Calculated properties

GGA-PBEsol predicts that W2Ti3C5 (P-6m2) has a mean density of states in a window of roughly ±0.2 eV centred on EF of 0.655 states/eV per atom, a spin polarization near EF of 4.25 % and a maximum spin magnetic moment on a single atom of 0.166 μ_B.